Calculated properties

tetragonal TlLi<sub>2</sub>Cl<sub>3</sub> [P-4m2]; WC; bulk modulus B<sub>0</sub> 26 GPa
famatinite (Cu<sub>3</sub>SbS<sub>4</sub>), Nb<sub>Sb</sub> defect, 1-in-4 replacement; GGA-PBEsol (remark: doubtful: the average over energy may be far from the value at the Fermi level itself, and can even change the other way); DOS within ~0.4 eV of E<sub>F</sub> 0.304 states/eV per atom
monoclinic Zn<sub>4</sub>SbPN<sub>6</sub> [Cm]; r²SCAN; m<sub>e</sub>* 0.23 mₑ
Nb [Cccm], (001) surface, 21.6 Å film; GGA-PBEsol; DOS within ~0.2 eV of E<sub>F</sub> 1.117 states/eV per atom
rhombohedral Fe<sub>3</sub>Ge<sub>2</sub> [R-3m], (10-11) slab, 8.3 Å thick; r²SCAN; net spin moment 1.49 μB per atom
tetragonal In<sub>2</sub>ScYN<sub>4</sub> [I-4m2], (100) slab, 9.4 Å thick; N12-SX; calculated energy band gap 1.80 eV
Ba2CuZn [Amm2], (010) surface, 14.0 Å film; GGA-PBEsol; work function φ 2.65 eV
orthorhombic AgCo<sub>2</sub>Sc<sub>5</sub> [Fmmm], Cd<sub>Ag</sub> defect, 1-in-4 replacement; vdW-DF3-opt1; DOS within ~0.4 eV of E<sub>F</sub> 1.012 states/eV per atom
monoclinic GaNa<sub>4</sub>I<sub>5</sub> [C2/m], (100) slab, 13.1 Å thick; HSE; mean nearest-neighbour distance 3.058 Å; film thickness t from the outermost nuclear positions 11.98 Å; smallest interatomic separation 2.926 Å
Hf4InSn [P4/mcc], Zr substituting for Hf, 1 in 16; r²SCAN+rVV10; DOS within ~0.4 eV of E<sub>F</sub> 0.674 states/eV per atom
orthorhombic La<sub>2</sub>OSe<sub>2</sub> [Cmc2<sub>1</sub>], (110) slab, 16.1 Å thick; SevenNet-0 (machine-learned potential); surface formation energy 0.72 J/m^2
tetragonal ZnMg<sub>2</sub>O<sub>3</sub> [P4/mmm], Cd<sub>Zn</sub> defect, 1-in-8 replacement; HSE (remark: doubtful: it includes the strain energy of another functional's geometry); substitution energy 1.65 eV
CsHSe, (100) surface slab, thickness: approx. 10 Å, indexing: ordered cell, substitution: Rb for outermost Cs; r²SCAN; ionization energy 4.42 eV
scheelite-type ScVO4 [I41/a], (001) surface, 5.3 Å film; PBEsol+U; ionization energy 7.81 eV
tetragonal ZnPrSbO [P4/nmm], (100) slab, 8.2 Å thick; GGA-PBEsol; surface formation energy 0.73 J/m^2
rhombohedral PbCdO<sub>3</sub> [R-3]; LAK (remark: doubtful: it includes the strain energy of another functional's geometry); enthalpy of formation -1.20 eV/atom